Simulation summary

Calculations on MnSc2Se4 (space group C2/m) with r2SCAN yield an rms displacement of Se along the a axis at 298 K of 0.090 Å, an rms vibrational amplitude of Se in the b direction at 298 K of 0.087 Å and a Se c-axis RMS displacement at 298 K of 0.087 Å.
Calculations on holes in MgHg3Se4 (space group P-43m) with r²SCAN+SOC (remark: The undoped crystal's own electrons and holes change the coefficient by 10 μV/K or more up to 10¹⁸ per cm³ at 300 K, up to 10¹⁹ at 600 K and up to 10²⁰ at 900 K, and the second set's often at heavier doping and lower temperature too. Those values, of which some even have their sign reversed, hang on the gap, and on giving electrons and holes the same relaxation time. r2SCAN usually makes a gap too narrow. HSE06 gives these bands a gap of 0.65 eV) yield a Seebeck coefficient at 600 K and a carrier concentration of 1e+18 cm⁻³ of -106 μV K⁻¹, a Seebeck coefficient at 600 K and a carrier concentration of 1e+19 cm⁻³ of 339 μV K⁻¹, a Seebeck coefficient at 600 K and a carrier concentration of 1e+20 cm⁻³ of 244 μV K⁻¹ and a Seebeck coefficient at 600 K and a carrier concentration of 1e+21 cm⁻³ of 108 μV K⁻¹.
With r²SCAN+SOC, we obtain for n-type conduction in BaSeF6 (space group R-3m) a Seebeck coefficient at 900 K and a carrier concentration of 1e+18 cm⁻³ of -821 μV K⁻¹, a Seebeck coefficient at 900 K and a carrier concentration of 1e+19 cm⁻³ of -623 μV K⁻¹, a Seebeck coefficient at 900 K and a carrier concentration of 1e+20 cm⁻³ of -424 μV K⁻¹ and a Seebeck coefficient at 900 K and a carrier concentration of 1e+21 cm⁻³ of -227 μV K⁻¹.
With r²SCAN and HSE06, we obtain for CaIrF6 (space group R-3) a static dielectric constant κ of 4.8.
Calculations on free holes in ordered Mg0.5Cd0.5SnAs2 (space group I-4) with HSE06+SOC yield a peak relaxation-time-normalized power factor at room temperature of 7.5 ×10¹⁰ W/(m K² s), a peak relaxation-time-normalized power factor at 600 K of 27 ×10¹⁰ W/(m K² s) and a peak relaxation-time-normalized power factor at 900 K of 52 ×10¹⁰ W/(m K² s).
Calculations on RbTbSe2 (space group R-3m) with r²SCAN+rVV10 yield a root-mean-square displacement of Rb along one axis at 298 K of 0.127 Å, a root-mean-square displacement of Tb along one axis at 298 K of 0.092 Å and a root-mean-square displacement of Se along one axis at 298 K of 0.096 Å.
Calculations on Ni2Co(PO4)2 (space group P21) with r²SCAN+U yield a vibrational Helmholtz free energy at 50 K of 87 meV atom⁻¹, a vibrational Helmholtz free energy at 100 K of 86 meV atom⁻¹, a vibrational Helmholtz free energy at 200 K of 79 meV atom⁻¹, a vibrational Helmholtz free energy at 298 K of 66 meV atom⁻¹, a vibrational Helmholtz free energy at 600 K of -7 meV atom⁻¹ and a vibrational Helmholtz free energy at 1000 K of -155 meV atom⁻¹.
Calculations on CuMgP2O7 (space group P-1) (at 300 K) with r2SCAN yield a median MFP of heat-carrying phonons of 33 nm, a median group speed of heat-conducting phonon modes of 3.6 km s⁻¹ and a median lifetime of heat-carrying phonons of 7.3 ps.